DFT results

Mo0.25W0.75Se2 on MoS2 by r2SCAN+rVV10 with HSE06 band edges → conduction band discontinuity ΔE$_{c}$ (positive if higher in Mo$_{0.25}$W$_{0.75}$Se$_{2}$) 0.543 eV
film of Ir$_{3}$Si$_{4}$ (100) on tetragonal ZrO$_{2}$ (001) by r2SCAN+rVV10 with HSE06 band edges (remark: this method failed a lab check: a barrier's change between two metals on one substrate) → n-type SBH 0.540 eV, p-type SBH 5.15 eV
film of Nb (110) on AlInN$_{2}$ (100) [wurtzite (11-20)], coincidence cell 2 by r2SCAN+rVV10 with HSE06 band edges (remark: this method failed a lab check: a barrier's change between two metals on one substrate) → n-type SBH 0.250 eV, p-type SBH 2.26 eV
PdIn/BeTe (001) Schottky contact by r2SCAN with HSE06 band edges (remark: this method failed a lab check: a barrier's change between two contacts on one III–V crystal; this method failed a lab check: a barrier's change between two nitrides or other such compounds on Si or Ge) → n-type SBH 1.76 eV, p-type SBH 0.646 eV
LaGaO$_{3}$ (100) with a LaRhO$_{3}$ (100) overlayer by r2SCAN+rVV10 → separation work 3.34 J m-2, d$_{min}$ (film–substrate) 2.00 Å, dipole potential step across the interface -0.478 eV
BaSnO$_{3}$ (110) with a CdTe (110) overlayer, coincidence cell 2 by r2SCAN+rVV10 → separation work 0.600 J m-2, d$_{min}$ (film–substrate) 2.06 Å, dipole potential step across the interface -0.470 eV
Sn$_{5}$O$_{2}$(PO$_{4}$)$_{2}$ [P$\bar{1}$, no. 2] by HSE06 with spin-orbit coupling where it matters, over all directions → conduction-band effective mass 0.87 m0
LaCuO$_{2}$ (01$\bar{1}$2)/BaO (100) by r2SCAN+rVV10 with HSE06 band edges → valence band discontinuity ΔE$_{v}$ (positive if higher in LaCuO$_{2}$) 0.226 eV, conduction band discontinuity ΔE$_{c}$ (positive if higher in LaCuO$_{2}$) 0.816 eV
AlB2-type YSi$_{2}$ (10$\bar{1}$0) with an ErMg (110) overlayer, coincidence cell 4 by r2SCAN+rVV10 → separation work 2.33 J m-2, d$_{min}$ (film–substrate) 2.59 Å, V$_{CPD}$ -0.743 eV
Im-3m Ta(111) on F-43m ZnSe(111)A, fit 2 by r2SCAN+rVV10 (remark: this method failed a lab check: work of separation) → separation work 2.82 J m-2
ScB$_{2}$ (0001) with an Yb (100) overlayer by r2SCAN+rVV10 → separation work 3.85 J m-2, d$_{min}$ (film–substrate) 2.51 Å, V$_{CPD}$ -2.97 eV
CdP$_{2}$ (100) with a CaCO$_{3}$ (10$\bar{1}$4) overlayer by r2SCAN+rVV10 → separation work 0.601 J m-2, d$_{min}$ (film–substrate) 2.31 Å, dipole potential step across the interface -0.437 eV